Simulation summary

- Bi1 Er1 Pd1 [F-43m]: r2SCAN+D4 elastic constant C33 146 GPa, elastic constant C44 46.6 GPa, elastic constant C66 46.6 GPa